DFT results

compound  symmetry  functional  result
tetragonal CaW2Al4  I4/mmm  r²SCAN  ρ 7.08 g/cm3; energy above the convex hull of competing phases 46 meV atom⁻¹; cohesive energy Ec 4.82 eV atom⁻¹; total DOS at the Fermi energy 0.51 per eV per atom
hexagonal La3CuSnS7  P63  HSE06  calculated bandgap 2.87 eV